Calculated properties

Q: What does DFT-r2SCAN give for rhombohedral sodium bismuthate [R3c, #161]?
A: The B_0 is 108 GPa.

Q: What does r²SCAN+rVV10 give for rhombohedral La₃BiO₆ [R3̄, #148]?
A: The modulus of elasticity in shear is 40 GPa and the Young's modulus is 108 GPa.

Task: estimate the r²SCAN+rVV10 result for LaBO3 [C2/c].
Answer: ΔH_f -3.4 eV/atom

Task: estimate the r²SCAN+rVV10 result for the (102) tetragonal Ag₂BeSnSe₄ surface [I4̄, #82].
Answer: surface energy γ 0.6 J m-2

Q: What does BEEF-vdW, on RPBE's structures give for the (100) surface of PtSbTe [P213] (slab: large)?
A: The BEEF-vdW hydrogen adsorption energy E_ads is -0.06 eV, the E_ads of CO (BEEF-vdW) is -0.41 eV and the difference in adsorption energies (H minus CO) at the BEEF-vdW level is 0.35 eV.

Q: What does DFT-r2SCAN give for the (11-20) surface of LiCuZnTe2 [R3m]?
A: The surface energy γ is 0.3 J m-2.

Q: What does DFT-r2SCAN give for HfNbO4 [C2/m]?
A: The density is 7.64 g/cm³, the E_compound − E_competing phases is 70 meV per atom and the cohesive energy per atom is 7.26 eV/atom.

Q: What does G0W0 from r²SCAN give for tetragonal Cs₂MgTe₂ [P4₂/mcm, #132]?
A: The theoretical smallest vertical QP gap minus fundamental QP gap (G₀W₀ without e–h interaction) is 0.00 eV.

Task: estimate the DFT-HSE06 result for rhombohedral AgNiAlCl₆ [R3, #146].
Answer: theoretical lowest direct bandgap 3.73 eV and theoretical energy gap including spin-orbit interaction 3.68 eV

Task: estimate the r²SCAN+rVV10 result for monoclinic Sr₂₄TcSi₇O₈ [Pm, #6].
Answer: volume 25 Å^3/atom

Q: What does DFT-r2SCAN give for the neutral Mg vacancy in triclinic Ag₄Mg₈ZnAl₃Te₁₆ [P1, #1] (Mg-rich chemical potentials)?
A: The E_f is 2.6 eV.

Q: What does r²SCAN+rVV10 give for rhombohedral CsCu₄As₂ [R3̄m, #166]?
A: The weighted surface energy γ̄ (Wulff shape) is 0.72 J m-2, the fractional area of the dominant set of symmetry-equivalent faces on the Wulff polyhedron is 29 %, the particle flatness (Wulff model) is 1.4, the Wulff shape elongation is 1, the particle sphericity from the Wulff construction is 0.93 and the formation energy E_f of 5 nm NPs is -0.105 eV/atom.